Computed values

- Pb2GaCl7 (space group P21/m): r²SCAN+rVV10 mean atomic volume 28.5 Å3/atom
- PdHg (space group P63/mmc): DFT (r2SCAN) heat of formation -0.05 eV atom⁻¹ [observed: PdHg (P4/mmm): formation enthalpy = -11.3 kcal/mol]